Simulation summary

Al2NP in Ima2
functional: HSE06
remark: doubtful: it includes the strain energy of another functional's geometry
E − E(R3m ordering): -30.72 meV atom⁻¹

GaAlAs2 in F-43m
functional: PBE
remark: doubtful: it includes the strain energy of another functional's geometry
E − E(R3m ordering): -0.018 meV atom⁻¹